{"compound": "clean Cu(111) vs. amorphous Al₂O₃ with 7.2 OH/nm²", "system": "initial uptake of isopropoxodimethylaluminium after the inhibitor acetic acid (100 Pa; a layer with a one-molecule gap in each cell wherever it stays), precursor partial pressure 10 Pa", "method": "transition-state theory on rev-vdW-DF2//r²SCAN+rVV10 (no better than guessing on published processes)", "remark": "this method missed its lab check on sticking probabilities; first steps on ideal surfaces, not a film's selectivity; one patch of a glass that a learned potential made; the limits are for a further step that takes 1 s or no time; the slab has a lower form; this approach missed its lab check on selectivity; uptake on Al2O3 may be too low; uptake on Cu(111) may be too low", "lower bound on log10 of the ratio of uptake rates, Cu(111) to Al₂O₃, at 350 °C": 8.1, "upper limit of log10 of the uptake rate on Cu(111) over that on Al₂O₃ at 350 °C": 9.7}